SnC3 (P-4m2) / HSE06@PBE / theoretical energy band gap 1.04 eV